Calculated properties

## WS2, 2D slab
HSE06 results
ionization potential: 6.09 eV

## Pb2SnHfO6 (P4mm)
PBEsol results
density: 9.662 g/cm³
mean distance to the nearest neighbour: 2.140 Å
lattice constant a: 5.776 Å
lattice constant c: 4.160 Å
shortest distance from Pb to another atom: 2.592 Å